## interstitial O in a bcc W Σ27 (1 -4 1)/(-11 -4 5) asymmetric GB with 35.4° misorientation, MLFF-screened site, rank 46 out of 88 counting from the most stable, areal solute concentration 0.78 atoms/nm²
r2SCAN meta-GGA results
remark: not checked against measurements; it moved off that site as it relaxed
segregation energy E<sub>seg</sub>, referenced to the lowest-energy site in bulk W (negative means segregation is favorable): -2.33 eV